First-principles data

GaN, point defect K_Ga, charge 0, spin 1, about Cs symmetry, nucleus: Ga with 4 N at 1.92 to 1.94 Å, 1.94 Å from the atom with the most spin, mean of 2 alike; r²SCAN on HSE06 geometries; ⁶⁹Ga nuclear quadrupole coupling eQV_zz/h: 14.3 MHz; N↑ − N↓ in the atom's Voronoi cell: -0.008 electrons
beta-Ga2O3, Ga-site vanadium, charge 0, spin 1, on the Ga site with 6 O at a mean 2.00 Å, about Cs symmetry, nucleus: Ga with 6 O at 1.94 to 2.08 Å, 3.05 Å from the atom with the most spin, mean of 2 alike; HSE06; ⁶⁹Ga nuclear quadrupole coupling eQV_zz/h: 9.35 MHz; EFG asymmetry (Vxx − Vyy)/Vzz: 0.38; N↑ − N↓ in the atom's Voronoi cell: 0.005 electrons; s-orbital spin population in the atom's PAW sphere: 0.004 electrons; PAW-sphere p spin population of the atom: 0.001 electrons